compound & symmetry & case & theory & result \\
\hline
TaMo₂CrN₂ & P4mm & - & PBEsol+DMFT & long-time d-shell moment in the paramagnet (maximum over sites) 1.968 μ_B; largest instantaneous d-electron local moment 2.579 μ_B \\
Y2FeC2 & C2/m & (001) surface, 11.3 Å film & PBEsol+DMFT & long-time d-shell moment in the paramagnet (maximum over sites) 0.679 μ_B; largest instantaneous d-electron local moment 1.814 μ_B; quasiparticle mass enhancement 1.502 \\
NbTi3O8 & Pmm2 & - & PBEsol+DMFT & long-time d-shell moment in the paramagnet (maximum over sites) 0.116 μ_B; largest instantaneous d-electron local moment 1.363 μ_B \\
YRhTe & F-43m & - & PBEsol+DMFT & long-time d-shell moment in the paramagnet (maximum over sites) 0.026 μ_B; largest instantaneous d-electron local moment 1.096 μ_B \\
LaCoPdSb2 & P4/nmm & (110) surface, 6.8 Å film & PBEsol+DMFT & long-time d-shell moment in the paramagnet (maximum over sites) 0.505 μ_B; largest instantaneous d-electron local moment 1.483 μ_B; quasiparticle mass enhancement 1.407 \\
Ti₅B₃Si₂ & C2/m & - & PBEsol+DMFT & long-time d-shell moment in the paramagnet (maximum over sites) 0.096 μ_B; largest instantaneous d-electron local moment 1.566 μ_B; quasiparticle mass enhancement 1.091 \\
L21 NbCo₂Al & - & - & PBEsol+DMFT & long-time d-shell moment in the paramagnet (maximum over sites) 0.569 μ_B; largest instantaneous d-electron local moment 1.709 μ_B \\
BaNiSb(0 0 1) surface & P2₁3 & film 6.8 angstroms in thickness & PBEsol+DMFT & long-time d-shell moment in the paramagnet (maximum over sites) 0.133 μ_B; largest instantaneous d-electron local moment 0.938 μ_B \\
Mn3AlB4 & Pmmm & - & PBEsol+DMFT & long-time d-shell moment in the paramagnet (maximum over sites) 1.345 μ_B; largest instantaneous d-electron local moment 2.204 μ_B \\
L12 Fe₃Ge & - & Ag_{Ge}, 25% Ag doping & PBEsol+DMFT & long-time d-shell moment in the paramagnet (maximum over sites) 1.645 μ_B; largest instantaneous d-electron local moment 2.258 μ_B \\
Cr₄InGeC₂ & P-6m2 & - & PBEsol+DMFT & long-time d-shell moment in the paramagnet (maximum over sites) 0.485 μ_B; largest instantaneous d-electron local moment 1.998 μ_B \\
beta-Al2TiO5 & Cmcm & Te substituting for Al, 1 in 12 & PBEsol+DMFT & long-time d-shell moment in the paramagnet (maximum over sites) 0.958 μ_B; largest instantaneous d-electron local moment 1.401 μ_B \\